Calculations on the Mg–La complex (Mg_Al–La_Al) in α-alumina (R-3c, #167) (charge 0, spin 1/2, about C1 symmetry, nucleus: Mg with 6 O at 1.89 to 2.27 Å, part of the defect, 2.27 Å from the atom with the most spin) with r²SCAN on HSE06 geometries (remark: the sign means little, as η is near 1) yield an e²qQ/h for ²⁵Mg of 8.86 MHz.